First-principles data

We ran HSE06 ΔSCF on a Si atom (bonded to 2 O at 1.65 Å and 2 Si at 2.31 to 2.37 Å; 0.6 Å into the amorphous SiO2 from the interface) in a stack of SiO₂ on (001) silicon (model 3) (remark: atoms' shifts narrowly missed their lab check; one small model of the interface; the frozen core made Si's shifts 12% too large in test molecules; includes this model's interface dipole) and found that its ΔBE(Si 2p) vs. the mean in the Si interior is 1.82 eV. When an O atom (neighbours Ga at 1.81 Å (which has 4 O), Ga at 1.91 Å (6 O), In at 2.23 Å (6 O); H at 2.10 Å; 2.1 Å from the defect) at interstitial H (charge 0; as H on metal; nearest metals Zn at 1.7 Å, Ga at 2.2 Å, Ga at 2.7 Å, In at 2.9 Å and Zn at 3.2 Å) in InGaZnO₄ quenched into the amorphous state at 3 K ps⁻¹ is calculated with r²SCAN (remark: a learned potential made the glass; this form is never the stable one in HSE06), the oxygen-17 isotropic hyperfine coupling (HFC) is -39.3 MHz, the ¹⁷O hyperfine principal value (smallest in magnitude) is -16.9 MHz, the ¹⁷O hyperfine principal value (intermediate in magnitude) is -17.5 MHz and the ¹⁷O hyperfine principal value (largest in magnitude) is -83.3 MHz. We ran optB88-vdW on rev-vdW-DF2 geometries on an ordered monolayer of the phosphonic acid C10H6F17O3P (R-PO(OH)2 → RPO3* + H2, R = 1H,1H,2H,2H-perfluorodecyl) on pristine (0001) facet of Ru (molecules packed at 3.17 per nm², 2 to a cell) (remark: not checked against measurements) and found that its grafting energy per molecule from the vapour onto the ungrafted surface (favourable when negative) is -3.10 eV. We ran PBEsol on r2SCAN geometries on platinum diffusion by exchange with a vacancy in TiAl₃ [I4/mmm, tetragonal] (substitutional on the Al site, paired with V_Al) (remark: the same calculation in r2SCAN missed its lab check; an upper bound) and found that its Ea for diffusion at constant cv is 1.09 eV. We ran PBE0-D3(BJ) on the gas-phase reaction NbEt5 + H2O → NbEt4(OH) + C2H6 (remark: not checked against measurements) and found that its ΔH(298 K) of reaction is -156.8 kJ/mol and its reaction entropy change at 298 K, 1 bar is 34 J/(mol K). When a substitutional gold dopant paired with a substitutional indium dopant (Au_{Si}–In_{Si}) in Si (spin state with total moment 1 μB for defect charge -1 and 0 μB for defect charge -2) is calculated with r²SCAN (remark: one charge would lose its carrier to a band; from an extrapolated curve; such barriers missed their lab check, and real ones can be far lower), the ΔEb for electron capture, q = -1 (classical, from potential energy curves along the configuration coordinate) is 0.14 eV. We ran transition-state theory on rev-vdW-DF2//r2SCAN+rVV10 on the reaction C4H10N* + H* → BuNH2 at a full inhibitor layer of butylamine (bound by BuNH2 + OH* → C4H10N* + H2O; 4.2 per nm²) on OH-terminated amorphous HfO₂ (6.7 OH nm⁻²) (A = 1.19 nm² per cell) (remark: r2SCAN+rVV10 missed its lab check on layers' densities and losses; one patch of a glass that a learned potential made) and found that its log10 of the site-normalised net rate (s⁻¹) at 150 °C, parallel reactions not considered is 5.8, its log10 of the site-normalised net rate (s⁻¹) at 250 °C, parallel reactions not considered is 7.1, its log10 of the site-normalised net rate (s⁻¹) at 350 °C, parallel reactions not considered is 7.9 and its log10 of the site-normalised net rate (s⁻¹) at 450 °C, parallel reactions not considered is 8.6. We ran RPBE on RuAl [Pm-3m, cubic] (strained along the (100) plane normal, no lateral cell relaxation) (remark: the structure may change to another form before the highest stress; past the first instability in r2SCAN) and found that its σ_true (tension, ε = 24%) is 31.8 GPa, its σ_true (tension, ε = 27%) is 31.7 GPa, its σ_true (tension, ε = 30%) is 31.6 GPa, its σ_true (tension, ε = 33%) is 31.8 GPa, its σ_true (tension, ε = 36%) is 32.3 GPa and its σ_true (tension, ε = 39%) is 32.9 GPa. We ran HSE06 on r2SCAN geometries on an O atom (bonded to 1 Ga and 3 Zn; 3.61 Å from the defect) at interstitial H (charge +1; as a hydroxyl; nearest metals In at 2.5 Å, Zn at 2.5 Å, Zn at 2.5 Å, Zn at 2.7 Å and In at 2.8 Å) in amorphous In-Ga-Zn oxide (In:Ga:Zn = 1:1:4) (remark: such values missed their lab check; a learned potential made the glass; includes a lasting rearrangement of the glass) and found that its ¹⁷O NMR quadrupolar coupling parameter C_Q is -4.50 MHz. We ran optB88-vdW//r2SCAN+rVV10 on the reaction [C2F3O2]* + HfCp(NMe2)3 → NMe2* + [C2F3O2]Hf(C5H5)(NMe2)2* (HfCp(NMe2)3 = (cyclopentadienyl)tris(dimethylamido)hafnium) at a full inhibitor layer of CF3COOH (bound by CF3COOH → C2O2F3* + ½ H2; 6.1 per nm²) on clean (111) surface of copper (A = 1.48 nm² per cell) (remark: not checked against measurements; a surface atom is drawn up, over an unknown barrier; an unconfirmed saddle; its electronic state is in doubt) and found that its saddle-point energy relative to the isolated reactants is 0.57 eV. When aluminum incorporated on the hafnium sublattice paired with a missing oxygen atom (Al_{Hf}–V_{O}) in HfZrO₄ [Pc, monoclinic] (polar orthorhombic phase, Hf and Zr in alternate (001) planes, charge +2, spin 1/2, on the O site with 2 Hf and 2 Zr at a mean 2.19 Å, about C1 symmetry, nucleus: Zr with 6 O at 2.01 to 2.23 Å, 3.22 Å from the atom with the most spin) is calculated with HSE (remark: the isotropic part is numerically unsure by about 3 MHz; the isotropic part lacks core polarization), the ⁹¹Zr isotropic hyperfine coupling constant is 3.18 MHz. We ran r2SCAN-D4//ωB97X-D3(BJ) on the gas-phase ion-pair formation e⁻ + RhCp(N2) → RhCp⁻ + N2⁺ + e⁻ (remark: not checked against measurements; a ground state's spin is unsure) and found that its thermodynamic energy threshold E_thr at 0 K is 15.99 eV. We ran HSE06-D3(BJ)//r2SCAN+rVV10 on the reaction AlCH3(g) + H* → AlH(CH3)* (insertion in a surface bond) at a surface Si atom at a step's edge on H-terminated 4H-SiC(000-1) with bilayer steps (A = 2.62 nm² per surface cell) (remark: not checked against measurements) and found that its adsorption energy before reaction (negative if bound) is -0.66 eV and its energy change on going from the separated reactants to the product is -1.38 eV. When a Zn atom (neighbours O at 2.01, 2.01, 2.09, 2.10 and 2.21 Å; nearest metal Ga at 2.88 Å; 2.74 Å from the defect) at an O vacancy (charge +2; the missing O was bonded to 2 In and 1 Zn; nearest metals In at 2.2 Å, In at 2.5 Å, Zn at 2.7 Å, Ga at 3.4 Å and Ga at 3.5 Å) in amorphous In-Ga-Zn oxide (In:Ga:Zn = 1:3:2) is calculated with r2SCAN ΔSCF (remark: not checked against measurements; a learned potential made the glass; includes a lasting rearrangement of the glass; without the cell's charged background, about 0.2 eV higher per unit of positive charge), the Zn 2p BE shift vs. mean Zn BE of the defect-free film is 0.32 eV. We ran r2SCAN+rVV10 on the reaction O-H* + MoO2Cl2 → O-MoO2Cl* + HCl at a full inhibitor layer of butyl(dimethylamino)dimethylsilane (bound by SiMe2(nBu)(NMe2) + H* → SiC6H15* + C2H7N; 2.1 per nm²), less one molecule per cell, on OH-terminated amorphous SiO₂ (4.1 OH nm⁻²) (A = 1.45 nm² per cell) (remark: one patch of a glass that a learned potential made; the slab has a lower form) and found that its H–Cl distance of the forming or breaking bond in the activated complex is 1.42 Å, its Mo–O distance of the forming or breaking bond in the activated complex is 2.00 Å, its O–H distance of the forming or breaking bond in the activated complex is 1.38 Å and its Mo–Cl distance of the forming or breaking bond in the activated complex is 2.78 Å. When the gas-phase dissociative ionization e⁻ + AsH2(OiPr) → AsH2⁺ + OiPr + 2 e⁻ is calculated with B2GP-PLYP-D3(BJ)//ωB97X-D3(BJ) (remark: not checked against measurements), the thermodynamic energy threshold E_thr at 0 K is 12.24 eV. We ran PW6B95-D3(BJ)//ωB97X-D3(BJ) on the gas-phase conversion of ZrCl₄ to Zr(SiHCl₂)Cl₃ via silylation by SiH₂Cl₂ with release of HCl (remark: not checked against measurements) and found that its molar reaction enthalpy ΔrH at T = 298 K is 182.1 kJ/mol. When the gas-phase dissociation SnMe(OMe)2⁺ → Sn(OMe)2 + CH3⁺ is calculated with ωB97M-V//ωB97X-D3(BJ) (remark: not checked against measurements), the energy of dissociation at 0 K is 3.51 eV. When a Si dangling bond (backed by two Si and one O) with P in place of the Si near the interface of Al2O3 on Si(001) (0.6 Å deep in Si, interface 1, top Al₂O₃/Si(001) interface) is calculated with HISS (remark: one site in one model; shallow levels aren't counted; the defect moves or rebonds away from this site), the preferred charge state for a Fermi level at the Si valence-band edge is 0.00 e and the q(EF = EC), Si is -2 e. We ran PBEsol on r2SCAN geometries on interstitial Ga in a-SiCN:H with 39 at.% H (in charge state 0, mean value across supercells) (remark: not checked against measurements; the glass is a bond-switching model; a lower path may be missing; charge or spin leaves the guest in some cells) and found that its Em for migration 10 Å away from the lowest-energy site is 1.50 eV. We ran rev-vdW-DF2 on a stack of two identically oriented BN monolayers gliding from the Ab Bc to the Ab Ca arrangement (under a normal load of 0.5 GPa, stacking sequence read from the bottom, uppercase = anion) (remark: the same calculation in r2SCAN+rVV10 missed its lab check; sensitive to the choice of valence shells) and found that its FK-model width of a shear domain boundary is 6.46 nm. We ran r2SCAN + dilute-defect thermodynamics on Ti5Si3 [P63/mcm] (0.2 at.% excess Si) (remark: this method missed its lab check on diffusion in compounds; a lower path may exist; uses lower magnetic states in which it wasn't relaxed) and found that its total effective activation energy Q for diffusion perpendicular to the c axis by the Si antisite/vacancy defect pair at 300 °C, sum of formation and migration terms is 5.46 eV, its total effective activation energy Q for diffusion perpendicular to the c axis by the Ti antisite/vacancy defect pair at 300 °C, sum of formation and migration terms is 11.10 eV, its Ea,eff(Si_i, basal, 300 °C), formation + migration is 4.59 eV and its Ea,eff(Ti_i, basal, 300 °C), formation + migration is 6.41 eV. We ran r2SCAN-D4//ωB97X-D3(BJ) on electron-impact ion-pair formation from gas-phase SiClBr₂ giving SiBr₂⁺ and Cl⁻ (remark: not checked against measurements) and found that its thermodynamic energy threshold E_thr at 0 K is 8.56 eV. We ran r²SCAN on nitrogen incorporated on the oxygen sublattice paired with a missing aluminum atom (N_{O}–V_{Al}) in theta-Al₂O₃ (+3 charge state, 3-fold coordinated O site, Cs symmetry) and found that its interatomic distance d_N–O from the defect N, averaged over 3 adjacent O atoms is 1.338 Å and its total spin moment m_spin is 1 Bohr magnetons.